Calculated properties

Compound; Space group; Method; Unit-cell edge length a [Å]; Lattice constant b [Å]; c-axis lattice parameter [Å]; Density [g/cm^3]; Average nearest-neighbor distance ⟨d_NN⟩ [Å]; d_min(Al–first shell) [Å]
Ru₅CuAl₆; Cmmm; DFT-PBEsol; 5.953; 17.70; 3.002; 7.673; 2.550; 2.536